Co1 Cu1 (space group C2/m) | MEAM (force field) | shear modulus (Hill average) 67.28 GPa | Young's modulus (Hill average) 179.2 GPa
TaNb2WO8 (space group Cmm2) | MACE-MPA-0 (machine-learned potential) (remark: doubtful: it relaxed to a cell whose proportions differ from the given one's by over 8%) | shear modulus (Hill average) 52.72 GPa | Young's modulus (Hill average) 143.4 GPa
Cl8 Hg3 S2 Sb2 (space group C2/m) | r2SCAN+D3(BJ) | shear modulus (Hill average) 10.98 GPa | Young's modulus (Hill average) 28.78 GPa | Poisson's ratio (Hill average) 0.311 | longitudinal speed of sound in a polycrystal 2.836 km/s | transverse speed of sound in a polycrystal 1.487 km/s | elastic Debye temperature 165.9 K
Cd2 Hg1 S3 (space group P3m1) | PBEsol | shear modulus (Hill average) 17.05 GPa | Young's modulus (Hill average) 46.80 GPa | elastic constant C11 90.10 GPa | elastic constant C12 49.75 GPa | elastic constant C13 43.92 GPa | elastic constant C33 94.84 GPa
ordered In0.25Ga0.25Al0.5As0.5Sb0.5 (space group Pm) | PET-OMat-S+D3(BJ) (machine-learned potential) | shear modulus (Hill average) 27.05 GPa | Young's modulus (Hill average) 69.45 GPa | highest zone-centre vibration of the computed cell 348.0 cm⁻¹ | energy of mixing from InAlAsSb and GaAlAsSb in the Pm structure 30.55 meV/atom | Poisson's ratio (Hill average) 0.283 | Vickers hardness (empirical estimate) 4.085 GPa
Co1 Cu1 Ge2 (space group Pmn21) | PET-OMat-S (machine-learned potential) | shear modulus (Hill average) 38.78 GPa | Young's modulus (Hill average) 105.0 GPa
MgPbSSe (space group R3m) | PBEsol | shear modulus (Hill average) 32.61 GPa | Young's modulus (Hill average) 83.46 GPa | elastic constant C11 99.71 GPa | elastic constant C12 39.81 GPa
Ag3 Au1 La3 Sn4 (space group Cm) | PET-MAD-S 1.6 (machine-learned potential) | shear modulus (Hill average) 32.98 GPa | Young's modulus (Hill average) 84.36 GPa | highest zone-centre vibration of the computed cell 166.1 cm⁻¹ | energy of mixing from La3Ag4Sn4 and La3Au4Sn4 in the C2/m structure -3.230 meV/atom
ordered PbSe0.75S0.25 (space group Pm-3m) | PET-OMat-S (machine-learned potential) | shear modulus (Hill average) 23.67 GPa | Young's modulus (Hill average) 60.73 GPa | energy of mixing from PbS and PbSe in the Fm-3m structure 9.560 meV/atom | Poisson's ratio (Hill average) 0.283 | longitudinal speed of sound in a polycrystal 3.170 km/s | transverse speed of sound in a polycrystal 1.744 km/s
Ta6NbSbN8O8 (space group P1) | SevenNet-l3i5+D3(BJ) (machine-learned potential) | shear modulus (Hill average) 62.03 GPa | Young's modulus (Hill average) 169.0 GPa | highest zone-centre vibration of the computed cell 911.9 cm⁻¹ | energy of mixing from Ta3NbN4O4 and Ta3SbN4O4 in the Cm structure -1.322 meV/atom | Poisson's ratio (Hill average) 0.362 | longitudinal speed of sound in a polycrystal 6.072 km/s
In1 N3 Sc1 Y1 (space group P3m1) | MACE-MPA-0+D3(BJ) (machine-learned potential) | shear modulus (Hill average) 106.0 GPa | Young's modulus (Hill average) 264.4 GPa | elastic constant C11 351.0 GPa | elastic constant C12 116.2 GPa | elastic constant C13 90.30 GPa | elastic constant C33 283.3 GPa
O4 Si1 Ti1 (space group Pmc21) | rigid-ion Morse (force field) | shear modulus (Hill average) 30.14 GPa | Young's modulus (Hill average) 63.56 GPa | Poisson's ratio (Hill average) 0.055 | longitudinal speed of sound in a polycrystal 5.607 km/s | transverse speed of sound in a polycrystal 3.849 km/s | elastic Debye temperature 467.3 K
Ta1 Ti2 W3 (space group P3m1) | PET-OMAD-S (machine-learned potential) | shear modulus (Hill average) 58.37 GPa | Young's modulus (Hill average) 159.5 GPa | elastic constant C11 277.8 GPa | elastic constant C12 169.9 GPa | elastic constant C13 154.7 GPa | elastic constant C33 272.1 GPa
B6 Hf2 Y1 (space group R-3m) | PET-OMAD-S (machine-learned potential) | shear modulus (Hill average) 192.2 GPa | Young's modulus (Hill average) 440.9 GPa | highest zone-centre vibration of the computed cell 753.2 cm⁻¹ | energy of mixing from YB2 and HfB2 in the P6/mmm structure 7.651 meV/atom | Poisson's ratio (Hill average) 0.147 | longitudinal speed of sound in a polycrystal 7.151 km/s
hexagonal WO3 (space group P6/mmm) | r2SCAN | shear modulus (Hill average) 122.9 GPa | Young's modulus (Hill average) 304.5 GPa | elastic constant C11 406.3 GPa | elastic constant C12 96.28 GPa | elastic constant C13 35.66 GPa | elastic constant C33 613.7 GPa
In1 N4 Zr3 (space group Pm-3m) | PET-MAD-S 1.6 (machine-learned potential) | shear modulus (Hill average) 115.8 GPa | Young's modulus (Hill average) 293.3 GPa | highest zone-centre vibration of the computed cell 472.6 cm⁻¹ | energy of mixing from InN and ZrN in the Fm-3m structure 88.84 meV/atom | Poisson's ratio (Hill average) 0.267 | longitudinal speed of sound in a polycrystal 6.975 km/s
Al6 Ni1 Pt2 Ru3 (space group Cmmm) | MACE-MPA-0 (machine-learned potential) | shear modulus (Hill average) 95.57 GPa | Young's modulus (Hill average) 247.9 GPa | Poisson's ratio (Hill average) 0.297 | longitudinal speed of sound in a polycrystal 5.974 km/s | transverse speed of sound in a polycrystal 3.209 km/s | elastic Debye temperature 446.6 K
Pd2Ni3 (space group C2/m) | MACE-MPA-0 (machine-learned potential) | shear modulus (Hill average) 62.92 GPa | Young's modulus (Hill average) 169.0 GPa | Poisson's ratio (Hill average) 0.343 | longitudinal speed of sound in a polycrystal 5.112 km/s | transverse speed of sound in a polycrystal 2.501 km/s | elastic Debye temperature 357.1 K
YScN2 (space group P4/mmm) | PBE | shear modulus (Hill average) 132.1 GPa | Young's modulus (Hill average) 316.1 GPa | elastic constant C11 350.7 GPa | elastic constant C12 78.20 GPa | elastic constant C13 89.92 GPa | elastic constant C33 344.9 GPa
Ag5Cl3IBr (space group Imm2) | PET-OMAD-S (machine-learned potential) | shear modulus (Hill average) 8.77 GPa | Young's modulus (Hill average) 24.86 GPa | highest zone-centre vibration of the computed cell 174.2 cm⁻¹ | Poisson's ratio (Hill average) 0.417 | longitudinal speed of sound in a polycrystal 3.095 km/s | transverse speed of sound in a polycrystal 1.170 km/s
ordered In0.5Ga0.5P0.5As0.5 (space group P3m1) | PBE (remark: doubtful) | shear modulus (Hill average) 29.42 GPa | Young's modulus (Hill average) 75.45 GPa | elastic constant C11 94.17 GPa | elastic constant C12 44.49 GPa | elastic constant C13 28.40 GPa | elastic constant C33 129.6 GPa
Al2 Ni1 Rh1 (space group P4/mmm) | PET-OMat-S (machine-learned potential) | shear modulus (Hill average) 73.53 GPa | Young's modulus (Hill average) 193.1 GPa | elastic constant C11 240.1 GPa | elastic constant C12 125.3 GPa | elastic constant C13 152.9 GPa | elastic constant C33 208.6 GPa
N2 Si1 Zn1 (space group R3m) | MACE-MPA-0 (machine-learned potential) | shear modulus (Hill average) 86.74 GPa | Young's modulus (Hill average) 221.0 GPa | elastic constant C11 294.4 GPa | elastic constant C12 105.5 GPa | elastic constant C13 75.35 GPa | elastic constant C33 367.8 GPa
C3 In6 S2 Te1 (space group Cm) | MACE-MPA-0 (machine-learned potential) | shear modulus (Hill average) 16.59 GPa | Young's modulus (Hill average) 41.54 GPa | highest zone-centre vibration of the computed cell 444.4 cm⁻¹ | energy of mixing from In2CTe and In2CS in the R3m structure 3.579 meV/atom